{"formula": "HfZr2O6", "sg": "Immm, orthorhombic", "xc": "PET-MAD-S 1.6 (machine-learned potential)", "cell volume per atom [Å3/atom]": 10.9}
{"formula": "In2Au3Sn2", "sg": "C2/m", "xc": "PBE", "cell volume per atom [Å3/atom]": 24.3}